Computed values

Ir2Ni [P-3m1] was studied in HISS, where its density of states within about 0.2 eV of the Fermi level equals 0.430 states/eV per atom, its spin polarisation near the Fermi level equals 12.97 % and its largest spin moment on one atom equals 1.375 μB.
Within HISS, FeCo3Pt2 [P2/m] (remark: doubtful: it relaxed to a cell whose proportions differ from the given one's by over 8%) is found to have a density of states within about 0.2 eV of the Fermi level of 0.218 states/eV per atom, a spin polarisation near the Fermi level of 1.50 % and a largest spin moment on one atom of 3.419 μB.